First-principles data

Crystal & Space group & System & Theory & Remark & Result \\
\hline
GaNi₂Mo & #123 & on the lattice of MoNi2Al & DFT-HSE06 & doubtful & average Fermi velocity 5.247 10⁵ m/s \\
IrRh & Pmmn & - & DFT-PBEsol & doubtful & average Fermi velocity 4.800 10⁵ m/s \\
CuRuW₂ & #65 & - & DFT-HSE06 & doubtful & average Fermi velocity 6.280 10⁵ m/s \\
Zn₂PtCa & #123 & - & rev-vdW-DF2 & doubtful & average Fermi velocity 7.647 10⁵ m/s \\
L12-ordered CuPt₃ & - & - & DFT (LDA) & doubtful & average Fermi velocity 4.035 10⁵ m/s \\
SnGaYZn & #47 & - & r2SCAN+rVV10 & doubtful & average Fermi velocity 6.875 10⁵ m/s \\
Pt₃Ba & #166 & - & DFT-PBEsol & doubtful & average Fermi velocity 5.606 10⁵ m/s \\
In₂AuAg & #123 & at 10 GPa & DFT (LDA) & doubtful & average Fermi velocity 10.52 10⁵ m/s \\
Zn₂LiRu & #123 & - & vdW-DF3-opt1 & doubtful & average Fermi velocity 5.100 10⁵ m/s \\
NiMo & #51 & - & DFT-PBEsol & doubtful & average Fermi velocity 3.260 10⁵ m/s \\
GaPdCaBa & #160 & - & DFT-r2SCAN & doubtful & average Fermi velocity 3.023 10⁵ m/s \\
Hf2RhNi & P4/mmm & - & DFT-HSE06 & doubtful & average Fermi velocity 4.633 10⁵ m/s \\
IrCu3 & Pmm2 & - & WC & doubtful & average Fermi velocity 3.764 10⁵ m/s \\
AsCu₃ & #221 & at 3 GPa & rMS-RPBEl & doubtful & average Fermi velocity 9.627 10⁵ m/s \\
Cu₂Ag & #139 & - & DFT-PBEsol & doubtful & average Fermi velocity 9.619 10⁵ m/s \\
PtTa & #51 & - & DFT-PBEsol & - & average Fermi velocity 3.956 10⁵ m/s; polycrystalline shear modulus in the Voigt-Reuss-Hill approximation 119.6 GPa; polycrystalline Young's modulus (Hill) 312.6 GPa; Poisson's ratio (Voigt–Reuss–Hill average) 0.307; aggregate compressional wave velocity VP 4.681 km s⁻¹; vt (polycrystal) 2.472 km s⁻¹ \\
CV2 & P-3m1 & +3% uniaxial strain along [0001] & SCAN & doubtful & average Fermi velocity 2.258 10⁵ m/s \\
VRh & Pm-3m & on the lattice of VCo & DFT-PBEsol & - & average Fermi velocity 3.412 10⁵ m/s; spin polarization near the Fermi level 22.20 %; max. atomic spin moment ms 0.958 μ_B \\
Pt₂WMg & #123 & - & DFT-HSE06 & doubtful & average Fermi velocity 6.446 10⁵ m/s \\
RuMnNb₂ & #225 & - & revTPSS & - & average Fermi velocity 3.307 10⁵ m/s \\
VRuCuAu & Pmmm & - & DFT (LDA) & doubtful & average Fermi velocity 2.450 10⁵ m/s \\
SnIn₂Ag & #99 & - & DFT-r2SCAN & doubtful & average Fermi velocity 9.044 10⁵ m/s \\
SrGa2Bi & P4/mmm & - & DFT-r2SCAN & doubtful & average Fermi velocity 6.341 10⁵ m/s \\
MgZr & P-3m1 & - & TM & doubtful & average Fermi velocity 3.116 10⁵ m/s \\